Calculated properties

m-zirconia, Ti dopant on a Zr site paired with an Y dopant on a Zr site, charge 0, spin 1/2, about C1 symmetry, nucleus: Zr with 7 O at 2.01 to 2.35 Å, 2.19 Å from the atom with the most spin
functional: r2SCAN on HSE06 geometries
remark: a lower, rearranged state exists; the isotropic part is numerically unsure by about 3 MHz; the isotropic part lacks core polarization; in a test radical the isotropic part was over 25% off the all-electron value
isotropic ⁹¹Zr hyperfine coupling a: 9.67 MHz